First-principles data

1. Ga dangling bond with three N back-bonds and added SH near the SiO₂ interface on the polar faces of GaN, distance from interface 1 0.6 Å, within GaN, (0001) Ga-face in contact with SiO₂: HSE06 (remark: one site in one model; the site was built around H, so may be tight; a lower structure may be missing; the passivant also bonds to other atoms; a nearby site is lower; a lower state of another sort isn't counted; its depth differs with its charge; not checked against measurements) passivation reaction energy (negative if exothermic) exchanging atoms with orthorhombic S8 and H2 molecules (Fermi level at mid-gap of GaN) -0.10 eV, passivation reaction energy (negative if exothermic) from H2S, releasing 1/2 H2 (Fermi level at mid-gap of GaN) 0.32 eV